DFT results

* cubic perovskite RbCaF3: DFT-LDA C33 142 GPa, C44 20.1 GPa, C66 20.1 GPa
* alpha-Dy: AM05 (remark: 4f moments left out) magnetic moment 0.00 Bohr magnetons per atom [lab value: saturation moment per atom = 10 μB (hcp, 0 K)]